First-principles data

When AlCu$_{6}$Sn in Pmm2 is calculated with PBEsol, the near-Fermi-level density of states (DOS, window half-width ≈ 0.4 eV) is 0.286 states/eV per atom. When an As substitutional (As$_\text{Sn}$) in bct tin in I4/mmm (site fraction 1/32) is calculated with r2SCAN, the near-Fermi-level density of states (DOS, window half-width ≈ 0.4 eV) is 0.448 states/eV per atom. When a neutral vacancy on the N sublattice (V$_\text{N}$) in AlGaNP in Pmm2 (supercell of 32 atoms) is calculated with r2SCAN, the near-Fermi-level density of states (DOS, window half-width ≈ 0.4 eV) is 0.098 states/eV per atom. We ran PBE on Ge$_{6}$NbTa$_{2}$ in C222 and found that its near-Fermi-level density of states (DOS, window half-width ≈ 0.4 eV) is 0.347 states/eV per atom, its polycrystalline shear modulus in the Voigt-Reuss-Hill approximation is 106.6 GPa, its Hill-averaged Young's modulus is 257.9 GPa, its highest Γ-point phonon frequency of the simulation cell is 253.3 cm^-1 and its energy relative to the composition-weighted average of TaGe$_{2}$ and NbGe$_{2}$ in their P6222 forms is -1.114 meV atom⁻¹. We ran PBE on a neutral native As interstitial (As$_\text{i}$) in AsGaInN in R3m (supercell of 28 atoms) (remark: doubtful) and found that its near-Fermi-level density of states (DOS, window half-width ≈ 0.4 eV) is 0.183 states/eV per atom. We ran PBEsol on TiTaAl4 in Amm2 and found that its near-Fermi-level density of states (DOS, window half-width ≈ 0.4 eV) is 0.432 states/eV per atom. When Ni$_{2}$PdSi$_{8}$Ti$_{5}$ in Pm is calculated with PBEsol, the near-Fermi-level density of states (DOS, window half-width ≈ 0.4 eV) is 0.453 states/eV per atom and the energy relative to the composition-weighted average of Ti$_{5}$Pd$_{3}$Si$_{8}$ and Ti$_{5}$Ni$_{3}$Si$_{8}$ in their Pm forms is 24.49 meV atom⁻¹. We ran r2SCAN on a neutral vacancy on the Si sublattice (V$_\text{Si}$) (site 4 of 7) in GePdPt$_{7}$Si$_{7}$ in Pm (supercell of 32 atoms) and found that its near-Fermi-level density of states (DOS, window half-width ≈ 0.4 eV) is 0.222 states/eV per atom.